Formula, Space group, Theory, Average DOS within approximately ±0.2 eV of the Fermi level [states/eV per atom]
intermetallic RhPd2In3, P4/mmm, rVV10, 0.522